According to SevenNet-l3i5 (machine-learned potential), Al₆InP₇ (R3m) (+2% [112̄0] uniaxial strain, lateral dimensions fixed) has an elastic strain energy of 3.573 meV/atom and a uniaxial stress (+ tensile, − compressive) of 2.624 GPa. According to r2SCAN meta-GGA, V₂OF₅ (C2) (-3.6% biaxial (001) strain at constant perpendicular cell length) (remark: doubtful: the cells may be in different spin or electronic states, so their differences needn't come from the stated change) has an elastic strain energy of 4.795 meV/atom and a ⟨σ_∥⟩ (tension positive) of -2.828 GPa.